Computed values

MoO(OH)* → MoO* + OH* on Si-terminated Mo5Si3(110) was studied in rev-vdW-DF2 (remark: this method puts whole depositions too far uphill), where its reaction energy E_rxn, non-interacting separate adsorbates equals 0.21 eV. Within optB88-vdW//rev-vdW-DF2, cyclo[C(C(C)(CH3))CHCHC(CO)CHCH](ads) + O(ads) → cyclo[C(C(C)(CH2))CHCHC(CO)CHCH](ads) + OH(ads) on Ru(10-11) (remark: not checked against measurements) is found to have a reaction energy E_rxn, non-interacting separate adsorbates of 0.39 eV. Within optB88-vdW//rev-vdW-DF2, the elementary step WHF5* + H* → WF5* + H2* on W(110) (remark: this method puts whole depositions too far uphill) is found to have a reaction energy E_rxn, non-interacting separate adsorbates of -0.20 eV. The reaction C6H11O* + H2 → C6H12O + H* at a full inhibitor layer of 3-hexyne (bound by hexyne + H* → C6H11*; 2.8 per nm²) on model native oxide of Cu: Cu2O(100), bridging OH coverage 5.6 per nm² (slab cell with a surface area of 1.43 nm²) was studied in HSE06-D3(BJ)//r2SCAN+rVV10 (remark: r2SCAN+rVV10 missed its lab check on layers' densities and losses; the gaseous product is hardly bound there), where its reaction energy from the separated reactants to the adsorbed products equals 0.76 eV. Within HSE06-D3(BJ)//r2SCAN+rVV10 with a ωB97M-V cluster correction, the reaction H* + H* → H2(g) (recombinative desorption) at the two atoms of one dimer (Si-H and Si-H) on Si(001)-(2×1):H (lateral cell area of 2.36 nm²) (remark: not checked against measurements) is found to have a reaction energy to the separated products of 2.31 eV, a pre-desorption reaction energy (to adsorbed products) of 2.23 eV and a desorption energy of the gas-phase product of 0.08 eV. The reaction [C2F3O2]* + Ru(EtCp)2 → EtCp* + [C2F3O2]Ru(EtCp) (Ru(EtCp)2 = bis(ethylcyclopentadienyl)ruthenium) at a full inhibitor layer of CF3COOH (bound by CF3COOH + OH* → C2O2F3* + H2O; 3.4 per nm²), less one molecule per cell, on amorphous SiO2 with 4.1 OH/nm² (slab cell with a surface area of 1.45 nm²) was studied in rev-vdW-DF2//r2SCAN+rVV10 (remark: not checked against measurements; one patch of a glass that a learned potential made; the separated products may be too high; the slab has a lower form), where its ΔE, separated reactants → separated products equals 2.59 eV. Within optB88-vdW//r2SCAN+rVV10, the reaction O-H* + MoO2(acac)2 → O-MoO2(acac)* + Hacac (MoO2(acac)2 = bis(acetylacetonato)dioxomolybdenum) on a-MoO3 with 4.1 OH/nm² (Mo native oxide model) (slab cell with a surface area of 1.46 nm²) (remark: not checked against measurements; a structure isn't fully relaxed; one patch of a glass that a learned potential made) is found to have a ΔE, separated reactants → separated products of -0.73 eV and an E_des of the gaseous product of 0.59 eV. Within rev-vdW-DF2, the elementary step Rh(CH2CHCHCH2)* + O* → Rh(CH2CHCCH2)* + OH* on Rh(211) (remark: this method puts whole depositions too far uphill) is found to have a reaction energy E_rxn, non-interacting separate adsorbates of 0.03 eV.